Computed values

Crystal	Symmetry	Method	Enthalpy of formation [eV per atom]
MgZrSe₃	C2/m, No. 12	r2SCAN+rVV10	-1.49
GdIn₂O₄	P2₁/m, No. 11	r2SCAN meta-GGA	-2.38